Computed values

When a TaHf2Ca3N6(100) slab (C2/m) (film thickness 6.9 Å) is calculated with r²SCAN, the surface energy is 1.2 J/m^2.

When face-centered cubic Ir is calculated with HSE03, the density of states within about 0.2 eV of the Fermi energy is 0.769 states/eV per atom and the Fermi-surface average of v_F is 9.100 10⁵ m/s.

When a Ni3Mn(0001) slab (P63/mmc) (film thickness 6.1 Å) is calculated with HSE (remark: doubtful), the workfunction is 4.2 eV.

When TaZr2Hf2S10 (P-3m1) is calculated with r²SCAN+D3(BJ), the a-axis length is 3.593 Å and the lattice parameter c is 29.33 Å.

When an AuNiPd2(110) slab (P4/mmm) (film thickness 7.9 Å) is calculated with GAM (remark: doubtful: it includes the strain energy of another functional's geometry), the surface energy is 1.2 J/m^2.

When ordered Si4Sn2.5Ge0.5C (I-42m) is calculated with HSE (remark: doubtful: it includes the strain energy of another functional's geometry), the formation energy from the elements is 0.5 eV/atom.

We ran HISS on the (11-20) surface of PtNi2Cu3 (P3m1) (5.2 Å film) and found that its net magnetization is 0.3 Bohr magnetons per atom.

When the (001) surface of MnSi2 (I4/mmm) (14.6 Å film) is calculated with LDA, the workfunction is 4.7 eV.

We ran PBEsol+U on a substitutional copper impurity at the niobium site in fergusonite NbGdO4 (with 25% copper) and found that its total magnetic moment per cell is 28 μ_B and its largest on-site spin moment is 6.852 μ_B.

When substitutional lutetium in Cr (Im-3m) (sublattice concentration 1/32) is calculated with r²SCAN, the a-axis length is 2.856 Å, the average distance from the impurity site to the 8 nearest atoms is 2.589 Å and the volume change per atom is 2.863 %.

When a substitutional antimony impurity at the germanium site (site 1 of 2) in Ga2Zn3Ge3N8 (P-4) (with 16.7% antimony) is calculated with GGA-PBEsol, the calculated largest eigenvalue gap in the neighborhood of the Fermi level is 0.954 eV and the calculated HOMO-LUMO energy gap ΔE_HL is 0.000 eV.

When W4Nb3 (R-3m) is calculated with r²SCAN, the density of states within about 0.4 eV of the Fermi energy is 0.567 states/eV per atom.